{"formula": "SiBrCl* → SiBr* + Cl* on Si-terminated TiSi(210) (b < c < a)", "xc": "RPBE//rev-vdW-DF2", "activation barrier relative to the adsorbed reactant [eV]": 0.18}
{"formula": "interstitial H in amorphous InGaZnO4 (cooled at 270 K/ps)", "case": "mean over O sites bonded to 1 In + 2 Ga", "xc": "DFT (r2SCAN)", "remark": "a learned potential made the glass; not checked against measurements", "relative energy with respect to the average oxygen site, charge +1 [eV]": 0.15}
{"formula": "β-silicon nitride", "case": "(Ge_Si + Vac_N) complex, N site in a shell of 3 Si, mean radius 1.74 Å, charge states +1 and 0 with net moments of 0 μB and 1 μB respectively, the 0 state being metastable", "xc": "DD-r2SCAN", "remark": "such values missed their lab check", "reorganisation energy λ for q = +1, starting at the q = 0 equilibrium geometry [eV]": 0.87, "electron–phonon coupling strength (Huang–Rhys factor) in charge state +1, from the geometry of charge state 0": 19, "1D effective phonon energy ħΩ, charge +1, +1/0 CCD [meV]": 37, "reorganisation energy λ for q = 0, starting at the q = +1 equilibrium geometry [eV]": 0.88, "electron–phonon coupling strength (Huang–Rhys factor) in charge state 0, from the geometry of charge state +1": 19, "1D effective phonon energy ħΩ, charge 0, +1/0 CCD [meV]": 38}
{"formula": "HF-mediated Si–Ge bond scission in the SiGe model cluster Si(SiH3)2(OH)-GeH3 in water", "case": "3 additional explicit H₂O, etchant at 1 mol L⁻¹, associative reaction path", "xc": "ωB97M-V/C-PCM//B3LYP-D4", "remark": "this method missed its lab check", "ΔG_RC relative to isolated reactants (T = 25 °C) [kJ/mol]": 24.0, "G(TS1) − ΣG(isolated reactants) at 25 °C (Si–F bond formation and 2 H transfers) [kJ/mol]": 65.2, "G(first intermediate, adduct) − G(separated reactants) at 25 °C [kJ/mol]": 61.9, "ΔG_TS2 relative to the free reactants (Si-Ge breaking, T = 25 °C) [kJ/mol]": 84.8, "Gibbs free energy of the second intermediate (bond cleaved, new group on the central atom) relative to the separated reactants at 25 °C [kJ/mol]": 69.4, "Gibbs energy ΔG of the post-reactive complex relative to the reactants at infinite separation (25 °C) [kJ/mol]": -66.5}
{"formula": "bare m-HfO2(-111) surface", "case": "Mo atom (in F5Mo; bonded to 5 F, and to 2 O of the surface) of the adsorbed product of the step MoF6 → MoF5* + F*, surface coverage 0.76 nm⁻²", "xc": "PBEsol ΔSCF on r2SCAN+rVV10 geometries", "remark": "its lab check passed, but had no case like this; its calibration, in a metal, may not carry over; the product may have lower forms; less sure, as electrons probably drifted into a level that the hole pulls down; functionals disagree widely; less sure for a transition metal in a compound", "Mo 3d5/2 core-level binding energy (CLBE, from the surface's pre-adsorption vacuum level, aligned to one measured peak) [eV]": 238.66}
{"formula": "an adatom of Co on free-standing monolayer 2H-MoSe2", "xc": "hybrid DFT (HSE06)", "remark": "may be a broken-symmetry spin state; such sites, shapes and spins missed their lab check", "spin magnetic moment per supercell, charge state -1 [μ_B]": 2}
{"formula": "pristine Ru(0001)", "case": "reaction Hf(MeCp)2Me(OMe) → Hf(MeCp)2(OMe)* + Me* (Hf(MeCp)2Me(OMe) = methoxo(methyl)bis(methylcyclopentadienyl)hafnium) at a full inhibitor layer of trimethoxy(propyl)silane (bound by Si(nPr)(OMe)3 → SiC6H15O3* + ½ H2; 1.9 per nm²), surface cell area 1.57 nm², p = 10 Pa", "xc": "transition-state theory on optB88-vdW//r2SCAN+rVV10", "remark": "not checked against measurements; a product has no bond to the surface, and might desorb; an unconfirmed saddle; the product can fall back, so it assumes a further step that takes 1 s; with estimated vibrations", "log10 of the site-normalized net reaction rate in s⁻¹ at 150 °C, with competing channels neglected": -19.6, "log10 of the site-normalized net reaction rate in s⁻¹ at 250 °C, with competing channels neglected": -19.0, "log10 of the site-normalized net reaction rate in s⁻¹ at 350 °C, with competing channels neglected": -18.8}
{"formula": "gaseous V(OH)3", "case": "name: trihydroxovanadium", "xc": "ωB97X-D3(BJ)", "zero point energy (ZPE) [eV]": 1.039, "ω_min (harmonic) [cm^-1]": 110, "maximum harmonic vibrational wavenumber [cm^-1]": 3962}
{"formula": "sapphire (alumina)", "case": "Sn_Al, charge +1, defect conc. 1E20 cm-3, w/o free-carrier scattering", "xc": "r2SCAN + T-matrix and Boltzmann transport", "remark": "this method missed its lab check on dopants that give free carriers; the defect's scattering is probably a little low", "⟨τ_ph-def⁻¹⟩ at 2 THz (IFC perturbation only) [ns⁻¹]": 0.11, "⟨τ_ph-def⁻¹⟩ at 3 THz (IFC perturbation only) [ns⁻¹]": 0.65, "⟨τ_ph-def⁻¹⟩ at 4 THz (IFC perturbation only) [ns⁻¹]": 2.3, "⟨τ_ph-def⁻¹⟩ at 6 THz (IFC perturbation only) [ns⁻¹]": 16, "⟨τ_ph-def⁻¹⟩ at 8 THz (IFC perturbation only) [ns⁻¹]": 54, "⟨τ_ph-def⁻¹⟩ at 12 THz (IFC perturbation only) [ns⁻¹]": 100}
{"formula": "H-adatom–W-vacancy complex in a free-standing 2H-WSe2 monolayer", "xc": "rev-vdW-DF2", "remark": "not checked against measurements", "formation energy when neutral (from H2 gas and bcc W) [eV]": 5.02}
{"formula": "the gas-phase dissociative electron attachment e⁻ + Sc(OMe)2 → Sc(OMe) + OCH3⁻", "xc": "ωB97M-V//ωB97X-D3(BJ)", "remark": "not checked against measurements", "thermochemical onset at 0 K [eV]": 3.02}
{"formula": "Σ37 (743)[-111] symmetric tilt grain boundary in CsCl-type NiAl", "xc": "DFT-PBEsol", "remark": "not checked against measurements; a lower structure may exist; may depend on the cell's size", "grain boundary energy [J m-2]": 0.916}
{"formula": "decomposition step of surface-bound cyclic CCHCHCHCHCH to cyclic CCCHCHCHCH plus adsorbed H on Mo(110)", "xc": "optB88-vdW//rev-vdW-DF2", "remark": "not checked against measurements", "Δ_rE for separately adsorbed species [eV]": -0.47}
{"formula": "clean (100) surface of TiN", "case": "reaction C2H5O* + H2 → EtOH + H* at a full inhibitor layer of ethanol (bound by EtOH → C2H5O* + ½ H2; 6.7 per nm²), surface cell area 1.78 nm², p = 10 Pa", "xc": "transition-state theory on optB88-vdW//r2SCAN+rVV10", "remark": "r2SCAN+rVV10 missed its lab check on layers' densities and losses; with estimated vibrations", "log10 of the rate constant from the adsorbed state in s⁻¹ at 250 °C": 8.0}
{"formula": "V_O near the a-Al2O3/a-In3GaZn2O8 interface", "case": "1.7 Å into the amorphous In3GaZn2O8 from interface 2, total charge 0, reaction: the O vacancy + H2 → 2 H on its cations", "xc": "r2SCAN+rVV10", "remark": "one path at one site in one model; an end point may not be fully relaxed; not checked against measurements", "ΔE_IS vs. neutral site + H2(g) [eV]": 0.38, "transition-state energy relative to the isolated neutral site and gas-phase H2 [eV]": 1.52, "energy change from the isolated neutral site and gaseous H2 to the final state [eV]": 0.39}
{"formula": "elementary step WO2Br* + * → WO2* + Br* on W(110)", "xc": "harmonic transition-state theory on RPBE//rev-vdW-DF2", "remark": "an earlier saddle may be higher", "log10(k_f/s⁻¹) at 200 °C": 6.0, "log10(k_f/s⁻¹) at 300 °C": 7.1, "log10(k_f/s⁻¹) at 400 °C": 7.9, "log₁₀(k_−1/s⁻¹), reverse step, per site with θ = 1 for each reacting adsorbate, T = 300 °C": 2.2}
{"formula": "zinc-blende Ge0.5Si0.5", "case": "Ga_Ge, ordered structure, -1 charge state, defect concentration 1×10²⁰ cm⁻³, electron-phonon scattering neglected", "xc": "r2SCAN + T-matrix and Boltzmann transport", "remark": "this method missed its lab check on dopants that give free carriers; the real, disordered material conducts heat much less well", "phonon thermal conductivity at 300 K with the defect's mass mismatch but unchanged force constants [W m⁻¹ K⁻¹]": 127, "κ_lat at 300 K with the defect modeled as a pure force-constant perturbation [W m⁻¹ K⁻¹]": 113}
{"formula": "substrate-free ZrO2 film with a thickness of 8 cation layers, cut parallel to the (110) plane of the polar Pca21 crystal", "case": "polar direction c, surface excess of 3 O per 37 Å² on each side, as peroxo species", "xc": "r2SCAN+rVV10", "remark": "not checked against measurements", "cation interlayer distance d_1,2, counted from the surface and averaged over the two sides of the slab [Å]": 1.602, "cation interlayer distance d_2,3, counted from the surface and averaged over the two sides of the slab [Å]": 2.046, "cation interlayer distance d_3,4, counted from the surface and averaged over the two sides of the slab [Å]": 1.605, "cation interlayer distance d_4,5, counted from the surface and averaged over the two sides of the slab [Å]": 2.046}
{"formula": "RuSi (ruthenium monosilicide)", "sg": "Pm-3m, cubic", "case": "migration of the H interstitial, tunneling neglected, 1 bar H2, assuming a dilute solution and no compound formation", "xc": "RPBE + harmonic transition-state theory on rescaled r2SCAN geometries and vibrations", "remark": "not checked against measurements; rough, as the barrier is comparable to kT", "log10 permeability in atoms/(m·s) at 100 °C": -7.7, "log10 permeability in atoms/(m·s) at 400 °C": 4.4, "log10 permeability in atoms/(m·s) at 800 °C": 10.0}
{"formula": "metal-insulator-metal stack of monoclinic (010) HfO2 with (001) TiN electrodes and an additional oxygen dose of 3.7 × 10¹⁴ atoms/cm²", "case": "added O atom (bonded to 2 Ti at 1.94 to 2.03 Å and 1 Hf at 1.99 Å; 1.7 Å into the monoclinic HfO2(010) from the electrode's outer plane) at interstitial O (1.7 Å into the monoclinic HfO2(010) from the electrode's outer plane) in a stack", "xc": "r2SCAN ΔSCF", "remark": "atoms' shifts narrowly missed their lab check; one small model of the interface; includes a wider rearrangement of the stack; the shift's zero is unsure by a few tenths of an eV", "O 1s binding energy minus its mean over atoms 3 to 5.5 Å from the metal in monoclinic HfO2(010) without the defect [eV]": -0.86}
{"formula": "MgO (magnesium oxide)", "sg": "Fm-3m, cubic", "case": "(111) coherent twin boundary with a cation twin plane", "xc": "DFT (r2SCAN)", "remark": "not checked against measurements", "fault energy per unit area [mJ/m²]": 1118}
{"formula": "F2 adsorbed on α-cristobalite SiO2(101) with 2.4 OSiMe3 and 2.4 OH per nm²", "case": "coverage 0.61 per nm², reacted: split into F (on Si) and CH3F (with CH3 from the surface, unbound), 1 F-F bond opened", "xc": "HSE06-D3//r2SCAN+rVV10", "remark": "not checked against measurements; one of several forms of this termination; other products may be lower", "reactive adsorption energy E_ads vs. gas-phase adsorbate (more negative = stronger binding) [eV]": -6.58}
{"formula": "hexagonal gallium nitride", "case": "Au_Ga, overall spin moment 2 μB when the defect charge is 0, 1 μB when it is -1", "xc": "DFT (r2SCAN)", "remark": "from an extrapolated curve; such barriers missed their lab check, and real ones can be far lower", "height of the crossing point above the initial-state minimum in the configuration coordinate diagram, electron capture at q = 0 [eV]": 0.46, "classical hole trapping barrier from configuration-coordinate potential energy curves, defect charge -1 before capture [eV]": 0.40}
{"formula": "polar o-HfO2 (Pca21) with 12.5% Al on the cation sublattice in adjacent-site clusters and 3.12% compensating vacancies on the O sublattice", "case": "σ = 0, Hf28Al4O62 supercell", "xc": "r2SCAN+rVV10", "remark": "not checked against measurements", "a [Å]": 5.229, "b-axis lattice constant [Å]": 4.973, "c [Å]": 5.023}
{"formula": "one Rh atom on suspended graphene with a V2 defect whose 4 dangling-bond atoms are exchanged alternately for N and O", "xc": "rev-vdW-DF2 on r2SCAN+rVV10 geometries", "remark": "the same calculation in r2SCAN+rVV10 missed its lab check", "−ΔE_ads at the most stable site, relative to the free atom [eV]": 4.23, "ΔE_TS for atom permeation, referenced to the gas-phase atom [eV]": -2.66, "energy relative to an adatom on the pristine sheet at its deepest site [eV]": -2.46, "energy at the through-sheet saddle point with respect to an adatom on the defect-free sheet [eV]": -0.89}
{"formula": "SrTiO3–SrZrO3 perovskite superlattice with (001) orientation", "case": "unstressed stack of alternating 1- and 1-cation-plane slabs, Pc", "xc": "r2SCAN+rVV10", "remark": "not checked against measurements", "fraction of O character at the top of the valence band": 0.97, "CBM Ti fraction": 0.87, "CBM O fraction": 0.10}
{"formula": "an antiparallel bilayer of SnS2 midway between AbC AcB and AbC BaC stacking", "case": "sites lettered from the bottom, anions in capitals", "xc": "r2SCAN+rVV10", "remark": "not checked against measurements", "ΔE vs. AbC AcB stacking [meV per unit cell]": 16.40, "spacing of the atomic planes bounding the van der Waals gap [Å]": 3.201}
{"formula": "gaseous SiMe(OH)", "case": "name: hydroxo(methyl)silicon", "xc": "ωB97M-V//ωB97X-D3(BJ)", "remark": "more diffuse functions might bind the anion more; the ion is at best metastable", "Si 3p contribution to the orbital occupied by the extra electron at the optimized anion geometry [%]": 84, "O 2p contribution to the orbital occupied by the extra electron at the optimized anion geometry [%]": 7, "added-electron orbital character not attributable to occupied free-atom shells (geometry-optimized anion) [%]": 6, "root-mean-square orbital radius r_rms of the excess electron (relaxed anion) [Å]": 2.3}
{"formula": "3C-gallium phosphide", "case": "W_Ga, charge -1, defect conc. 1E20 cm-3, w/o free-carrier scattering", "xc": "r2SCAN + T-matrix and Boltzmann transport", "remark": "this method missed its lab check on dopants that give free carriers; the defect's scattering is probably a little low", "κ_L (300 K, boundary MFP 20 nm) [W m⁻¹ K⁻¹]": 6.40, "κ_L (300 K, boundary MFP 100 nm) [W m⁻¹ K⁻¹]": 13.6, "κ_L (300 K, boundary MFP 1000 nm) [W m⁻¹ K⁻¹]": 25.0}
{"formula": "gaseous Zr(OtBu)4", "case": "name: tetrakis(tert-butoxo)zirconium", "xc": "binary-encounter-Bethe (BEB) theory on Hartree-Fock orbitals with an ωB97M-V threshold", "remark": "not checked against measurements; Hartree-Fock's electronic state may differ from DFT's", "total electron ionization cross section at 10 eV [Å²]": 0.245, "total electron ionization cross section at 12 eV [Å²]": 1.06, "total electron ionization cross section at 15 eV [Å²]": 4.39, "total electron ionization cross section at 20 eV [Å²]": 15.2, "total electron ionization cross section at 30 eV [Å²]": 32.2, "total electron ionization cross section at 50 eV [Å²]": 47.3}
{"formula": "the aqueous cleavage of the Si-N bond of SiF3-NHSiH3 (a cluster model of silicon nitride) by HF2⁻", "case": "no further explicit waters, etchant at 1 mol/L, associative path", "xc": "r2SCAN-D4/SMD//B3LYP-D4", "remark": "this method missed its lab check; no saddle was found, so a constrained structure stands in for it; with so few waters the separated reactants lie too high, so the etchant seems too reactive", "TS3 free energy vs. free reactants (Si-N bond rupture, 25 °C) [kJ/mol]": -71.6}
{"formula": "appearance of O⁺ from gaseous AlOCl2 under electron impact (co-products: AlCl2 + 2 e⁻)", "xc": "r2SCAN-D4//ωB97X-D3(BJ)", "remark": "not checked against measurements", "thermochemical onset at 0 K [eV]": 18.28}